Calculations on Mo5Nb5V2 in #12 with r2SCAN meta-GGA yield a mean Bader atomic volume of niobium of 15.6 Å3, a mean Bader atomic volume of vanadium of 12.0 Å3 and a mean Bader atomic volume of molybdenum of 18.3 Å3.

With r2SCAN meta-GGA, we obtain for Co3MnZn2 in #65 a ρλ product along the least favorable axis of 14.1 ×10⁻¹⁶ Ω m² and a current spin polarization of 74 %.

With r²SCAN+rVV10, we obtain for LaAg(IO3)4 in Cc an Ag 4d electron count per atom (filled states) of 9.9, a DOS-weighted average of E − E_VBM over occupied Ag 4d states of -1.11 eV, a La 5d electron count per atom (filled states) of 1.1, a DOS-weighted average of E − E_VBM over occupied La 5d states of -4.17 eV, a La 4f electron count per atom (filled states) of 0.2 and a DOS-weighted average of E − E_VBM over occupied La 4f states of -2.99 eV.

With r2SCAN meta-GGA, we obtain for BaPtIn2Ge in I4mm (remark: metallic, and in good metals electrons carry most of the heat) a K/μ of 2.20, a P-wave velocity V_P of 3.55 km s⁻¹, a transverse elastic wave velocity v_t of 1.89 km s⁻¹, an average speed of sound of 2.11 km s⁻¹, a Θ_D of 215 K and a minimum lattice contribution to the thermal conductivity of 0.48 W/(m K).

Calculations on Li3NdBi2S6 in C2/m with r2SCAN meta-GGA yield a cell volume per atom of 21.8 Å³ per atom.

With r2SCAN meta-GGA, we obtain for BaMn2P2 in #139 a modulus of rigidity (G) of 36.2 GPa, an elastic modulus of 88.9 GPa, a negative ratio of transverse to axial strain of 0.23, a volumetric mass density of 4.82 g/cm³, a bulk modulus −V(∂P/∂V) of 54.6 GPa and a universal anisotropy of 0.35.

Calculations on ZrMoP in P-62m with r2SCAN meta-GGA yield a real part of the relative permittivity at 633 nm of 21 and an ε″(633 nm) of 25.

Calculations on β-NO3Tl with r²SCAN shifted to the HSE06 gap yield a n_o(589 nm) of 1.93 and a n_c(589 nm) of 1.95. In the lab, NO3Tl (orthorhombic, Pnma) shows a refractive index of 1.817 (at 589 nm).

Calculations on ScHfPd3 in C2/m with r2SCAN meta-GGA yield a V_zz(Sc) of 1.30 ×10²¹ V/m², an EFG asymmetry parameter η at the Sc site of 0.11, a Sc quadrupolar coupling constant C_Q (absolute value) of 6.90 MHz, a Sc NQR frequency ν_NQR (highest line) of 1.48 MHz, a V_zz(Hf) of 5.92 ×10²¹ V/m² and an EFG asymmetry parameter η at the Hf site of 0.01.

Calculations on HfCoPd2 in P4/mmm with r2SCAN meta-GGA yield a net spin moment of 0.00 μB/atom.

With r2SCAN meta-GGA, we obtain for HfIn2Sc in #123 a net spin moment of 0.00 μB/atom.

With r²SCAN+U, we obtain for KSr2NpCl8 in P2/m a DOS-weighted average of E − E_VBM over occupied Cl 3p states of -2.89 eV.

With r²SCAN+rVV10, we obtain for Bi3As in Pmm2 an imaginary dielectric function ε_2 (interband only) at 3 eV of 12 and an imaginary dielectric function ε_2 (interband only) at 5 eV of 4.0.

Calculations on Ti4NbIr5 in P4/mmm with r2SCAN meta-GGA yield a mean Bader atomic volume of titanium of 8.8 Å3, a mean Bader atomic volume of niobium of 13.4 Å3 and a mean Bader atomic volume of iridium of 20.4 Å3.

With r2SCAN meta-GGA, we obtain for Ti7Zn3 in #12 a mean Bader atomic volume of titanium of 14.3 Å3 and a mean Bader atomic volume of zinc of 20.4 Å3.

With r2SCAN meta-GGA, we obtain for MgAgAuAl in F-43m a DOS at the Fermi level of 0.22 per eV per atom.